Calculated properties

According to WC, Nb2WSi2 (P4/mbm) has a theoretical band gap Eg of 0.0 eV.
According to hybrid DFT (HSE06), a (001) film of Hf2Ta3 (around 9 Å thick, {433} surface in the parent cubic setting, substitutional Sc on the outermost Hf sites) has a theoretical band gap Eg of 0.0 eV.
At the hybrid DFT (HSE06) level, the (100) facet of tetragonal Cs2MnF2Cl4 (I4/mmm, no. 139) (6.9 Å thin film) shows a theoretical band gap Eg of 2.3 eV.
At the hybrid DFT (HSE06) level, rhombohedral SrAgBi (R-3m, no. 166) shows a theoretical band gap Eg of 0.0 eV.